Simulation summary

At the r2SCAN+U level, CrVO4-type TiPO$_{4}$ (evaluated at temperature T = 600 K) shows a wavenumber below which modes carry 50% of the heat in a polycrystal with 100 nm grains of 124 cm^-1 and a wavenumber below which modes carry 90% of the heat in a polycrystal with 100 nm grains of 293 cm^-1.
According to DFT (r2SCAN), Sr2CuO2Cl [R-3m] has a powder SHG coefficient of 0.00 pm/V and a maximum SHG coefficient d for parallel pump and harmonic polarizations of 0.00 pm/V.
According to DFT (r2SCAN), hexagonal CaGa$_{2}$P$_{2}$ [P6$_{3}$/mmc] has an averaged LO-phonon energy E$_{LO}$ of 41 meV.
According to DFT (r2SCAN), tetragonal Rb$_{2}$HgF$_{4}$ [I4/mmm] has a ΔE$_{f}$ of -2.4 eV/atom.